Calculated properties

PBEsol run on SnMoSi (P3_212), -2% (0001) biaxial strain (remark: without LO-TO splitting) finished: highest phonon wavenumber at q = 0 (without LO–TO splitting) = 341 cm-1